[HSE06+SOC] Ag4P2S7 (space group C2/c), electrons: absolute Seebeck coefficient S(T = 600 K) at doping level N = 1e+21 cm⁻³ = -75 μV K⁻¹
[HSE06+SOC] Cu₂AuSbS₄ (space group I-42m), electrons in the conduction band: absolute Seebeck coefficient S(T = 600 K) at doping level N = 1e+18 cm⁻³ = -247 μV K⁻¹, absolute Seebeck coefficient S(T = 600 K) at doping level N = 1e+19 cm⁻³ = -167 μV K⁻¹, absolute Seebeck coefficient S(T = 600 K) at doping level N = 1e+20 cm⁻³ = -117 μV K⁻¹
[r2SCAN+SOC] Sr₈Cu₃In₄N₅ (space group Immm), valence-band holes (remark: The undoped crystal's own electrons and holes change the coefficient by 10 μV/K or more up to 10²⁰ per cm³ at 300 K, up to 10²¹ at 600 K and up to 10²¹ at 900 K, and the second set's often at heavier doping and lower temperature too. Those values, of which some even have their sign reversed, hang on the overlap, and on giving electrons and holes the same relaxation time. r2SCAN can close a real gap): absolute Seebeck coefficient S(T = 600 K) at doping level N = 1e+18 cm⁻³ = -4 μV K⁻¹, absolute Seebeck coefficient S(T = 600 K) at doping level N = 1e+19 cm⁻³ = -3 μV K⁻¹, absolute Seebeck coefficient S(T = 600 K) at doping level N = 1e+20 cm⁻³ = -1 μV K⁻¹, absolute Seebeck coefficient S(T = 600 K) at doping level N = 1e+21 cm⁻³ = 24 μV K⁻¹
[HSE06+SOC] PdP₂ (palladium diphosphide) (space group C2/c), valence-band holes: absolute Seebeck coefficient S(T = 600 K) at doping level N = 1e+18 cm⁻³ = 692 μV K⁻¹, absolute Seebeck coefficient S(T = 600 K) at doping level N = 1e+19 cm⁻³ = 494 μV K⁻¹, absolute Seebeck coefficient S(T = 600 K) at doping level N = 1e+20 cm⁻³ = 296 μV K⁻¹, absolute Seebeck coefficient S(T = 600 K) at doping level N = 1e+21 cm⁻³ = 114 μV K⁻¹
[HSE06+SOC] beta-GaS (space group P63/mmc), holes: absolute Seebeck coefficient S(T = 600 K) at doping level N = 1e+21 cm⁻³ = 57 μV K⁻¹
[HSE06+SOC] SrB₂C₂ (space group I4/mcm), valence-band holes: absolute Seebeck coefficient S(T = 600 K) at doping level N = 1e+18 cm⁻³ = 655 μV K⁻¹, absolute Seebeck coefficient S(T = 600 K) at doping level N = 1e+19 cm⁻³ = 458 μV K⁻¹, absolute Seebeck coefficient S(T = 600 K) at doping level N = 1e+20 cm⁻³ = 266 μV K⁻¹, absolute Seebeck coefficient S(T = 600 K) at doping level N = 1e+21 cm⁻³ = 115 μV K⁻¹
[HSE06+SOC] Ge(SeO₃)₂ (space group P2₁/c), valence-band holes (remark: The holes are so heavy that they may hop rather than move in bands, which the calculation assumes): absolute Seebeck coefficient S(T = 600 K) at doping level N = 1e+18 cm⁻³ = 823 μV K⁻¹, absolute Seebeck coefficient S(T = 600 K) at doping level N = 1e+19 cm⁻³ = 624 μV K⁻¹, absolute Seebeck coefficient S(T = 600 K) at doping level N = 1e+20 cm⁻³ = 426 μV K⁻¹, absolute Seebeck coefficient S(T = 600 K) at doping level N = 1e+21 cm⁻³ = 229 μV K⁻¹
[r2SCAN+SOC] C3H3KO3 (space group P21/c), electrons: absolute Seebeck coefficient S(T = 600 K) at doping level N = 1e+18 cm⁻³ = -719 μV K⁻¹, absolute Seebeck coefficient S(T = 600 K) at doping level N = 1e+19 cm⁻³ = -520 μV K⁻¹, absolute Seebeck coefficient S(T = 600 K) at doping level N = 1e+20 cm⁻³ = -322 μV K⁻¹, absolute Seebeck coefficient S(T = 600 K) at doping level N = 1e+21 cm⁻³ = -135 μV K⁻¹
[HSE06+SOC] InCl₃ (indium(III) chloride) (space group C2/m), valence-band holes: absolute Seebeck coefficient S(T = 600 K) at doping level N = 1e+18 cm⁻³ = 836 μV K⁻¹, absolute Seebeck coefficient S(T = 600 K) at doping level N = 1e+19 cm⁻³ = 638 μV K⁻¹, absolute Seebeck coefficient S(T = 600 K) at doping level N = 1e+20 cm⁻³ = 440 μV K⁻¹, absolute Seebeck coefficient S(T = 600 K) at doping level N = 1e+21 cm⁻³ = 245 μV K⁻¹
[HSE06+SOC] Sr₂SnO₂Se₂ (space group C2/m), valence-band holes: absolute Seebeck coefficient S(T = 600 K) at doping level N = 1e+18 cm⁻³ = 708 μV K⁻¹, absolute Seebeck coefficient S(T = 600 K) at doping level N = 1e+19 cm⁻³ = 509 μV K⁻¹, absolute Seebeck coefficient S(T = 600 K) at doping level N = 1e+20 cm⁻³ = 312 μV K⁻¹, absolute Seebeck coefficient S(T = 600 K) at doping level N = 1e+21 cm⁻³ = 127 μV K⁻¹
[r2SCAN+SOC] 51R-silicon carbide, valence-band holes: absolute Seebeck coefficient S(T = 600 K) at doping level N = 1e+18 cm⁻³ = 691 μV K⁻¹, absolute Seebeck coefficient S(T = 600 K) at doping level N = 1e+19 cm⁻³ = 493 μV K⁻¹, absolute Seebeck coefficient S(T = 600 K) at doping level N = 1e+20 cm⁻³ = 297 μV K⁻¹, absolute Seebeck coefficient S(T = 600 K) at doping level N = 1e+21 cm⁻³ = 124 μV K⁻¹
[r2SCAN+SOC] BiAsTeSe₂ (space group R3m), valence-band holes (remark: The undoped crystal's own electrons and holes change the coefficient by 10 μV/K or more up to 10¹⁸ per cm³ at 300 K, up to 10¹⁹ at 600 K and up to 10²⁰ at 900 K, and the second set's often at heavier doping and lower temperature too. Those values, of which some even have their sign reversed, hang on the gap, and on giving electrons and holes the same relaxation time. r2SCAN usually makes a gap too narrow. HSE06 gives these bands a gap of 0.24 eV): absolute Seebeck coefficient S(T = 600 K) at doping level N = 1e+18 cm⁻³ = -4 μV K⁻¹
[HSE06+SOC] InAlTeO6 (space group P-31c), holes (remark: The holes are so heavy that they may hop rather than move in bands, which the calculation assumes): absolute Seebeck coefficient S(T = 600 K) at doping level N = 1e+18 cm⁻³ = 896 μV K⁻¹, absolute Seebeck coefficient S(T = 600 K) at doping level N = 1e+19 cm⁻³ = 698 μV K⁻¹, absolute Seebeck coefficient S(T = 600 K) at doping level N = 1e+20 cm⁻³ = 499 μV K⁻¹, absolute Seebeck coefficient S(T = 600 K) at doping level N = 1e+21 cm⁻³ = 302 μV K⁻¹
[r2SCAN+SOC] Ca₂B₂O₅ (calcium pyroborate) (space group P2₁2₁2₁), valence-band holes (remark: The holes are so heavy that they may hop rather than move in bands, which the calculation assumes): absolute Seebeck coefficient S(T = 600 K) at doping level N = 1e+18 cm⁻³ = 778 μV K⁻¹, absolute Seebeck coefficient S(T = 600 K) at doping level N = 1e+19 cm⁻³ = 580 μV K⁻¹, absolute Seebeck coefficient S(T = 600 K) at doping level N = 1e+20 cm⁻³ = 381 μV K⁻¹, absolute Seebeck coefficient S(T = 600 K) at doping level N = 1e+21 cm⁻³ = 182 μV K⁻¹
[r2SCAN+SOC] ScRhSi₂ (space group Pnma), valence-band holes (remark: The undoped crystal's own electrons and holes change the coefficient by 10 μV/K or more up to 10²¹ per cm³ at 300 K, up to 10²¹ at 600 K and up to 10²¹ at 900 K, and the second set's often at heavier doping and lower temperature too. Those values hang on the overlap, and on giving electrons and holes the same relaxation time. HSE06 gives these bands no gap): absolute Seebeck coefficient S(T = 600 K) at doping level N = 1e+21 cm⁻³ = 5 μV K⁻¹
[HSE06+SOC] Rb₂PbO₃ (space group Cmc2₁), valence-band holes: absolute Seebeck coefficient S(T = 600 K) at doping level N = 1e+18 cm⁻³ = 735 μV K⁻¹, absolute Seebeck coefficient S(T = 600 K) at doping level N = 1e+19 cm⁻³ = 537 μV K⁻¹, absolute Seebeck coefficient S(T = 600 K) at doping level N = 1e+20 cm⁻³ = 337 μV K⁻¹, absolute Seebeck coefficient S(T = 600 K) at doping level N = 1e+21 cm⁻³ = 129 μV K⁻¹